1. Be2BPN4 (I-42m), (102) slab: r2SCAN meta-GGA ionization potential (IP) 5.7 eV